DFT results

compound	space group	case	functional	remark	E_vac − E_CBM [eV]
trigonal PbClI	#156	two-dimensional (2D) nanosheet, 4-layer-thick film	rev-vdW-DF2	doubtful	4.01
Ba2CdP2	Cmc21	(100) surface, 4.4 Å film	r²SCAN	-	1.13